Zr4CuSi in P4/mcc; r²SCAN; bulk modulus 117 GPa
orthorhombic Ag(C5H5N)(SCN) in P212121; r2SCAN+D4; bulk modulus 11 GPa
orthorhombic BaO2Pd in Cmcm; r²SCAN; bulk modulus 78 GPa
triclinic Be8Cd15O24Pd in P1; r²SCAN; bulk modulus 136 GPa
rhombohedral Ca3Cl2Se2 in R-3m; r2SCAN+rVV10; bulk modulus 31 GPa
monoclinic Ge2RhZr2 in C2/m; r²SCAN; bulk modulus 157 GPa
Zr2B in I4/m; r²SCAN; bulk modulus 132 GPa
tetragonal CaGe6Rh4 in I-42m; r²SCAN; bulk modulus 139 GPa
tetragonal Ba3MnO5 in I4/mcm; r2SCAN+U; bulk modulus 79 GPa
tetragonal Mo2Ta5W5 in P4/mmm; r²SCAN; bulk modulus 264 GPa
tetragonal PbTe3Tl4 in I4/mcm; r2SCAN+rVV10; bulk modulus 33 GPa
cubic HgY in Pm-3m; r2SCAN+rVV10; bulk modulus 77 GPa
tetragonal Al2Nb3 in P4/mbm; r²SCAN; bulk modulus 166 GPa
tetragonal yttrium disilicide; r²SCAN; bulk modulus 91 GPa
monoclinic PbSe3 in P21/m; r2SCAN+rVV10; bulk modulus 20 GPa
triclinic As8Bi7S24W in P1; r2SCAN+rVV10; bulk modulus 43 GPa
hexagonal Ag2Ba in P6/mmm; r²SCAN; bulk modulus 37 GPa
cubic antiperovskite Ca3NPb; r²SCAN; bulk modulus 56 GPa
monoclinic Ag2GeS3TeZn in Cm; r²SCAN; bulk modulus 58 GPa
rhombohedral Cu4S16Sn7 in R-3m; r2SCAN+rVV10; bulk modulus 50 GPa
orthorhombic AsPdTb in Pnma; r²SCAN; bulk modulus 116 GPa
Heusler Co2SnZr in Fm-3m; r²SCAN; bulk modulus 162 GPa
double perovskite CaO6Sr2W in P21/c; r2SCAN+U; bulk modulus 127 GPa
orthorhombic AlFeSc in Cmcm; r²SCAN; bulk modulus 99 GPa
o-hafnia in Pca21; r²SCAN; bulk modulus 222 GPa [measured: HfO2 (PbCl2 type, Pnma): bulk modulus = 340 GPa]
HfTi3N in C2/m; r²SCAN; bulk modulus 143 GPa
chalcopyrite-type BeP2Si; r²SCAN; bulk modulus 100 GPa
monoclinic FeKMo2O8 in C2/c; r2SCAN+U; bulk modulus 28 GPa
monoclinic Mo5Nb2Ti5 in C2/m; r²SCAN; bulk modulus 181 GPa
Dy3Fe2Si3 in Cmcm; r²SCAN; bulk modulus 94 GPa
tetragonal F6Mn4O in P42/nmc; r2SCAN+U; bulk modulus 110 GPa
triclinic Cd4Hg7PdS4Te8 in P1; r2SCAN+rVV10; bulk modulus 47 GPa